Simulation summary

CdSiN2 (110) surface (#122), 6.7 Å thin film
functional: DFT-r2SCAN
E_vac − E_CBM: 3.9 eV

InSbSe, 2D form
functional: DFT-HSE06
remark: doubtful
E_vac − E_CBM: 3.6 eV

Pb5S2SeTe2 (010) surface (#44), 6.2 Å thin film
functional: HSEsol
ionization potential (IP): 4.8 eV

SrLa4Pt4, (100)-oriented film, around 10 Å in thickness, indices relative to the ordered structure's axes, outermost La exchanged for Y
functional: DFT-PBEsol
DOS near EF (about ±0.2 eV): 0.669 states/eV per atom